a bilayer of ZrSSe (S-Zr-Se from the bottom) on GaSe in AbbA BcA stacking, sites lettered from the bottom, anions in capitals, strained to a common lattice; LDA (remark: not checked against measurements); interlayer gap Δz between the interfacial atomic planes 2.940 Å; electrostatic potential difference (vacuum above minus vacuum below) -142.0 mV; interlayer C-mode frequency (rigid-layer approximation) 15.8 cm^-1; wavenumber of the rigid-layer breathing mode 33.2 cm^-1
an antiparallel bilayer of CdI2-type ZnBr2 on ZrSe2 in AbC AcB stacking, sites lettered from the bottom, anions in capitals, strained to a common lattice; rev-vdW-DF2 (remark: not checked against measurements; sensitive to the choice of valence shells); interlayer gap Δz between the interfacial atomic planes 3.131 Å
bilayer of GaSe-type GaInTe2 (Te-Ga-In-Te from the bottom) on GaSe-type GaInTe2 (Te-In-Ga-Te from the bottom) in AbbA BccB stacking, site order: bottom to top, uppercase = anion; rev-vdW-DF2 (remark: not checked against measurements; sensitive to the choice of valence shells); interlayer gap Δz between the interfacial atomic planes 3.328 Å
monolayer PtSSe on monolayer PtSe2, Se-Pt-S from the bottom, in AbC AbC stacking, stacking listed bottom to top, anions in uppercase, layers strained to a common in-plane lattice constant; r²SCAN+rVV10 (remark: not checked against measurements); interlayer gap Δz between the interfacial atomic planes 2.973 Å; electrostatic potential difference (vacuum above minus vacuum below) -706.0 mV; interlayer C-mode frequency (rigid-layer approximation) 17.6 cm^-1; wavenumber of the rigid-layer breathing mode 21.5 cm^-1; areal density of electrons transferred from the bottom to the top layer -0.65 ×10¹² cm⁻²
bilayer of boron phosphide on WSSe (Se-W-S from the bottom) in AbA Bc stacking, stacking listed bottom to top, anions in uppercase, layers strained to a common in-plane lattice constant; rev-vdW-DF2 (remark: not checked against measurements; sensitive to the choice of valence shells); interlayer gap Δz between the interfacial atomic planes 3.279 Å
monolayer SnSSe on monolayer SnS2, S-Sn-Se from the bottom, in AbC AbC stacking, stacking listed bottom to top, anions in uppercase, layers strained to a common in-plane lattice constant; optB86b-vdW (remark: not checked against measurements; sensitive to the choice of valence shells); interlayer gap Δz between the interfacial atomic planes 2.872 Å
a bilayer of MoSiGeN4 (N-Ge-N-Mo-N-Si-N from the bottom) on MoSiGeN4 (N-Si-N-Mo-N-Ge-N from the bottom) in AbBcBbA BcCaCcB stacking, sites lettered from the bottom, anions in capitals; r²SCAN+rVV10 (remark: not checked against measurements); interlayer gap Δz between the interfacial atomic planes 2.852 Å; electrostatic potential difference (vacuum above minus vacuum below) 89.7 mV; interlayer C-mode frequency (rigid-layer approximation) 18.2 cm^-1; wavenumber of the rigid-layer breathing mode 31.9 cm^-1; interlayer electrostatic potential difference (top minus bottom, averaged over each layer's atoms) 88.1 mV; areal density of electrons transferred from the bottom to the top layer -1.58 ×10¹² cm⁻²
a bilayer of HfSSe (Se-Hf-S from the bottom) on HfS2 in AbC AbC stacking, sites lettered from the bottom, anions in capitals, strained to a common lattice; LDA (remark: not checked against measurements); interlayer gap Δz between the interfacial atomic planes 2.828 Å; electrostatic potential difference (vacuum above minus vacuum below) 21.6 mV; interlayer C-mode frequency (rigid-layer approximation) 18.5 cm^-1; wavenumber of the rigid-layer breathing mode 34.5 cm^-1
AbC-AbC-stacked parallel MgI2 bilayer, site order: bottom to top, uppercase = anion; optB86b-vdW (remark: not checked against measurements; sensitive to the choice of valence shells); interlayer gap Δz between the interfacial atomic planes 3.502 Å
bilayer of GaSe-type GaInSe2 (Se-In-Ga-Se from the bottom) on SnSe2 in AbC AbbA stacking, stacking listed bottom to top, anions in uppercase, layers strained to a common in-plane lattice constant; optB86b-vdW (remark: not checked against measurements; sensitive to the choice of valence shells); interlayer gap Δz between the interfacial atomic planes 2.999 Å
bilayer of GaSe-type Ga2SSe (Se-Ga-Ga-S from the bottom) on HfS2 in AbC AccA stacking, stacking listed bottom to top, anions in uppercase, layers strained to a common in-plane lattice constant; optB86b-vdW (remark: not checked against measurements; sensitive to the choice of valence shells); interlayer gap Δz between the interfacial atomic planes 3.098 Å
parallel bilayer of CdI2-type ZnBr2 on SnS2 in AbC AbC stacking, stacking listed bottom to top, anions in uppercase, layers strained to a common in-plane lattice constant; r²SCAN+rVV10 (remark: not checked against measurements); interlayer gap Δz between the interfacial atomic planes 3.194 Å; electrostatic potential difference (vacuum above minus vacuum below) 103.0 mV; interlayer C-mode frequency (rigid-layer approximation) 15.6 cm^-1; wavenumber of the rigid-layer breathing mode 29.9 cm^-1; areal density of electrons transferred from the bottom to the top layer -2.98 ×10¹² cm⁻²
bilayer of PtSSe (Se-Pt-S from the bottom) on PtSSe (S-Pt-Se from the bottom) in AbC AbC stacking, site order: bottom to top, uppercase = anion; optB86b-vdW (remark: not checked against measurements; sensitive to the choice of valence shells); interlayer gap Δz between the interfacial atomic planes 2.843 Å
parallel bilayer of GaSe-type GaTe in AbbA BccB stacking, site order: bottom to top, uppercase = anion; LDA (remark: not checked against measurements); interlayer gap Δz between the interfacial atomic planes 3.280 Å; electrostatic potential difference (vacuum above minus vacuum below) -60.6 mV; interlayer C-mode frequency (rigid-layer approximation) 14.1 cm^-1; wavenumber of the rigid-layer breathing mode 22.3 cm^-1; interlayer electrostatic potential difference (top minus bottom, averaged over each layer's atoms) -63.8 mV
bilayer of BiTeI (I-Bi-Te from the bottom) on BiTeI (Te-Bi-I from the bottom) in AbC AcB stacking, site order: bottom to top, uppercase = anion; rev-vdW-DF2 (remark: not checked against measurements; sensitive to the choice of valence shells); interlayer gap Δz between the interfacial atomic planes 3.289 Å
In2SSe bilayer of GaSe-type layers in AbbA BccB stacking, the lower layer S-In-In-Se and the upper Se-In-In-S from the bottom, site order: bottom to top, uppercase = anion; optB86b-vdW (remark: not checked against measurements; sensitive to the choice of valence shells); interlayer gap Δz between the interfacial atomic planes 3.043 Å
antiparallel two-layer stack with HfSe2 below, MgBr2 above and atomic planes ordered AbC AcB from the bottom up, stacking listed bottom to top, anions in uppercase, layers strained to a common in-plane lattice constant; optB86b-vdW (remark: not checked against measurements; sensitive to the choice of valence shells); interlayer gap Δz between the interfacial atomic planes 3.195 Å
AcBbA BcCaB-stacked bilayer In2S3 (α-In2Se3 structure) with the tetrahedral sides facing each other, under 8 GPa of vertical compressive stress, atomic planes lettered upward, capitals mark anions; rev-vdW-DF2 (remark: not checked against measurements; a layer's own planes slip at some shifts, so it may keep its form only by symmetry); interlayer gap Δz between the interfacial atomic planes 2.316 Å; electrostatic potential difference (vacuum above minus vacuum below) 46.1 mV; interlayer C-mode frequency (rigid-layer approximation) 33.8 cm^-1; wavenumber of the rigid-layer breathing mode 55.6 cm^-1; interlayer electrostatic potential difference (top minus bottom, averaged over each layer's atoms) 55.0 mV